DFT results

At the r²SCAN on HSE06 geometries level, Cl on C's site in 4H-SiC (space group P63mc) (4H polytype, charge 0, spin 1/2, on the hexagonal site of C, about Cs symmetry, nucleus: C with 4 Si at 1.88 to 1.89 Å, 4.38 Å from the atom with the most spin, mean of 2 alike) shows a net spin on the atom (in its Voronoi cell) of 0.016 electrons.
According to r²SCAN on HSE06 geometries, the boron–manganese complex (B_Si–Mnᵢ) in c-Si (charge 0, spin 2, about Cs symmetry, nucleus: Si with 4 Si at 2.36 to 2.41 Å and 1 Mn at 2.76 Å, 2.76 Å from the atom with the most spin) has a net spin on the atom (in its Voronoi cell) of 0.034 electrons.